Formula  Symmetry  System  Method  Remark  Result
niobium tungsten selenide (NbWSe4)  P-6m2  neutral H at an interstitial site (H_i), 24-atom supercell, referenced to the pure elements  DFT (r2SCAN)  doubtful: it includes the strain energy of another functional's geometry  formation enthalpy -0.66 eV
hcp Pb  -  (0001)-oriented surface, 17.5 Å thick  DFT (PBEsol)  -  DOS within ~0.2 eV of EF 0.504 states/eV per atom
HfSiC2  P3m1  -  DFT (PBE)  without LO-TO splitting  highest optical phonon frequency at Γ 805 cm-1
beta-PbO  -  atomically thin sheet, thickness 1 layer  revPBE+D3(BJ)  -  mh* (harmonic average over directions) 1.243 m0